DFT results

transition-state theory on r2SCAN+rVV10 (no better than guessing on published processes) gives the initial uptake of SnCl4 with no inhibitor on (2×1)-reconstructed Ge(100) with each dimer atom capped by a single H compared with amorphous SiO₂ bearing 4.1 OH/nm² (precursor supplied at 10 Pa) (remark: this method missed its lab check on sticking probabilities; first steps on ideal surfaces, not a film's selectivity; one patch of a glass that a learned potential made; the slab has a lower form; this approach missed its lab check on selectivity; uptake on H-terminated Ge is rough; uptake on SiO2 may be too low) a log10 of the uptake rate on H-terminated Ge over that on SiO2 (400 °C) of -4.1 and a log10 of the uptake rate on H-terminated Ge over that on SiO2 (550 °C) of -3.1.
optB88-vdW//r2SCAN+rVV10 gives an inhibitor layer of aniline (bound by aniline → C6H6N* + H*, opening a bond of the surface) on Si0.5Ge0.5(100), with OH on each dimer's Si and H on its Ge, on alternate sides of the row (1.22 nm² cell) (remark: r2SCAN+rVV10 missed its lab check on layers' densities and losses; this layer may not form) a reaction energy per added molecule (from 0 to 0.8 per nm²) of -0.96 eV.
rev-vdW-DF2//r2SCAN+rVV10 predicts that the reaction [C4H9S]* + TiBr4 → Br* + [C4H9S]TiBr3 at a full inhibitor layer of butanethiol (bound by BuSH → C4H9S* + ½ H2; 5.7 per nm²), less one molecule per cell, on bare Ru(0001) (1.57 nm² cell) (remark: not checked against measurements; from a constrained structure, not a true saddle; the products lie above the transition state; the top may be a constrained point on the way into the layer) has a transition-state energy (relative to the separated reactants) of 0.14 eV.
transition-state theory on r2SCAN+rVV10 gives the reaction ZrCp(NMe2)3 → C11H22N3Zr* + H* (by C-H scission; ZrCp(NMe2)3 = (cyclopentadienyl)tris(dimethylamido)zirconium) at a full inhibitor layer of butanethiol (bound by BuSH → C4H9S* + ½ H2; 6.1 per nm²), less one molecule per cell, on bare W(110) (1.48 nm² cell, gas at 10 Pa) (remark: not checked against measurements; from a constrained structure, not a true saddle; the final products' energy is unknown; the reference layer relaxed to a lower form; with estimated vibrations) a log10 of the net rate per site in s⁻¹, ignoring competing reactions (150 °C) of -56.7, a log10 of the net rate per site in s⁻¹, ignoring competing reactions (250 °C) of -47.3 and a log10 of the net rate per site in s⁻¹, ignoring competing reactions (350 °C) of -40.8.
transition-state theory on optB88-vdW//r2SCAN+rVV10 predicts that the reaction Si-H* + MoCl5 → Si-Cl* + MoHCl4 at a full inhibitor layer of butanethiol (bound by BuSH + NH2* → C4H9S* + NH3; 3.4 per nm²), less one molecule per cell, on (NH₂ + H)/Si(100)-(2×1) (1 NH₂ and 1 H per dimer, all NH₂ on the same side of the row) (surface cell area 1.18 nm², p = 10 Pa) (remark: not checked against measurements; an electron may have moved between the precursor and the surface; with estimated vibrations) has a log10 of the net rate per site in s⁻¹, ignoring competing reactions (250 °C) of 2.6, a log10 of the net rate per site in s⁻¹, ignoring competing reactions (400 °C) of 1.9 and a log10 of the net rate per site in s⁻¹, ignoring competing reactions (550 °C) of 1.5.
transition-state theory on r2SCAN+rVV10 predicts that (cyclopentadienyl)indium adsorbed on a full inhibitor layer of (dimethylamino)trimethylsilane (bound by SiMe3(NMe2) + H* → SiC3H9* + C2H7N; 2.5 per nm²), less one molecule per cell, on amorphous HfO₂ with 6.7 OH/nm² (surface cell area 1.19 nm²) (remark: not checked against measurements; one patch of a glass that a learned potential made; with estimated vibrations) has a Arrhenius activation energy of molecular desorption (250 °C) of 0.63 eV, a log10 of the prefactor of molecular desorption in s⁻¹ (250 °C) of 16.1, a log10 of the rate constant of molecular desorption in s⁻¹ (150 °C) of 8.6, a log10 of the rate constant of molecular desorption in s⁻¹ (250 °C) of 10.1 and a log10 of the rate constant of molecular desorption in s⁻¹ (350 °C) of 11.0.
transition-state theory on ωB97M-V//r2SCAN+rVV10 predicts that the reaction O-H* + Ru(PhEt)(Et-chd) → O-Ru(PhEt)(Et-chd·H)* (Ru(PhEt)(Et-chd) = (1-ethyl-1,4-cyclohexadiene)(ethylbenzene)ruthenium) on α-cristobalite SiO2(101) with 4.9 single silanols per nm² (1.63 nm² cell, gas at 10 Pa) (remark: r2SCAN+rVV10 missed its lab check on sticking probabilities; a lower path may exist; the product can fall back, so it assumes a further step that takes 1 s) has a log10 of the net rate per site in s⁻¹, ignoring competing reactions (150 °C) of -10.0, a log10 of the net rate per site in s⁻¹, ignoring competing reactions (250 °C) of -11.1, a log10 of the net rate per site in s⁻¹, ignoring competing reactions (350 °C) of -11.8 and a log10 of the net rate per site in s⁻¹, ignoring competing reactions (450 °C) of -12.3.
transition-state theory on rev-vdW-DF2//r2SCAN+rVV10 gives the reaction O-[C3H9Si]* + TiCl4 → O-TiCl3* + [C3H9Si]Cl at a full inhibitor layer of (dimethylamino)trimethylsilane (bound by SiMe3(NMe2) + H* → SiC3H9* + C2H7N; 3.4 per nm²) on amorphous TiO2 with 4.1 OH per nm² (1.46 nm² cell, gas at 10 Pa) (remark: not checked against measurements; one patch of a glass that a learned potential made; with estimated vibrations) a log10 of the net rate per site in s⁻¹, ignoring competing reactions (150 °C) of -8.9, a log10 of the net rate per site in s⁻¹, ignoring competing reactions (250 °C) of -7.5 and a log10 of the net rate per site in s⁻¹, ignoring competing reactions (350 °C) of -6.4.
transition-state theory on optB88-vdW//r2SCAN+rVV10 predicts that the reaction Si(OH)(OtBu)3 → Si(OH)(OtBu)2* + OtBu* (Si(OH)(OtBu)3 = tris(tert-butoxy)(hydroxy)silane) at a full inhibitor layer of aniline (bound by aniline → C6H6N* + ½ H2; 2.6 per nm²) on clean Mo(110) (surface cell area 1.54 nm², p = 10 Pa) (remark: not checked against measurements; from a constrained structure, not a true saddle; with estimated vibrations) has a log10 of the rate constant of the reaction from the adsorbed state in s⁻¹ (250 °C) of -34.7.
optB88-vdW//r2SCAN+rVV10 gives the reaction butanal → butanal* (bound by its C and its O, with one of the surface's OH pulled off it and onto the C in the product's settled form) on amorphous Al2O3 with 7.2 OH per nm² (1.11 nm² cell) (remark: r2SCAN+rVV10 missed its lab check on barriers; includes a surface proton's move; one patch of a glass that a learned potential made; the slab has a lower form) an activation barrier (from the adsorbed state) of 1.46 eV.
r2SCAN+rVV10 predicts that MoO2Cl2 adsorbed on a full inhibitor layer of butanoic acid (bound by nPrCOOH → C4H7O2* + ½ H2; 5.6 per nm²), less one molecule per cell, on pristine TiN(100) (surface cell area 1.78 nm²) (remark: it binds more strongly between the inhibitors; the adsorbed precursor is ionized, so this holds only at about one per cell) has a shortest distance from the molecule's O to an inhibitor's H of 2.33 Å, a height of the precursor's Mo above the undisturbed layer's top heavy atom of 1.6 Å and a net Bader charge of the adsorbed molecule of -0.46 e.
transition-state theory on HSE06-D3(BJ)//r2SCAN+rVV10 predicts that MoOCl4 adsorbed on hydroxylated rutile SnO2(110), with 4.7 terminal OH and 4.7 bridging OH per nm² (1.29 nm² cell, gas at 10 Pa) (remark: not checked against measurements; a lower, reacted state exists; includes a surface proton's move; sensitive to the slab's thickness) has a log10 of the equilibrium fractional coverage by the intact molecule, ignoring reactions (250 °C) of -0.1.
r2SCAN+rVV10 predicts that the reaction Ru(EtCp)(dmpd) → Ru(EtCp)* + dmpd* (Ru(EtCp)(dmpd) = (2,4-dimethylpentadienyl)(ethylcyclopentadienyl)ruthenium) on clean Co(0001) (surface cell area 0.84 nm²) (remark: this method missed its lab check on barriers; crowded by its periodic images) has a transition-state energy (relative to the separated reactants) of -0.68 eV.
transition-state theory on optB88-vdW//r2SCAN+rVV10 gives the reaction Hf(NMe2)4 → C8H23HfN4* + H* (by C-H scission; Hf(NMe2)4 = tetrakis(dimethylamido)hafnium) at a full inhibitor layer of butanethiol (bound by BuSH → C4H9S* + ½ H2; 5.9 per nm²), less one molecule per cell, on clean Cu(100) (surface cell area 1.01 nm², p = 10 Pa) (remark: not checked against measurements; a higher saddle may lie on the way; the reference layer relaxed to a lower form; with estimated vibrations) a Arrhenius activation energy of the reaction from the adsorbed state (250 °C) of 2.67 eV, a log10 of the rate constant of the reaction from the adsorbed state in s⁻¹ (250 °C) of -15.9 and a log10 of the reaction probability per collision (250 °C) of -27.0.
optB88-vdW//r2SCAN+rVV10 gives MoCl5 adsorbed on a full inhibitor layer of bis(dimethylamino)dimethylsilane (bound by SiMe2(NMe2)2 → SiC4H12N* + C2H6N*; 1.3 per nm²) on clean distorted cubic-phase TaN(100) (surface cell area 1.54 nm²) (remark: not checked against measurements; its electronic state is in doubt; the ideal slab's distortion is peculiar to this cell) a molecular adsorption energy (negative if bound) of -5.44 eV.
transition-state theory on r2SCAN+rVV10 gives the reaction Mo(PhEt)2 → Mo(PhEt)* + PhEt (Mo(PhEt)2 = bis(ethylbenzene)molybdenum) on amorphous WO₃ slab with a surface OH density of 4.1 per nm², modeling the native oxide on tungsten (surface cell area 1.46 nm², p = 10 Pa) (remark: this method missed its lab check on sticking probabilities; a lower path may exist; an upper limit; from a constrained structure, not a true saddle; its electronic state is in doubt; one patch of a glass that a learned potential made; with estimated vibrations) a log10 of the reaction probability per collision (250 °C) of -2.5.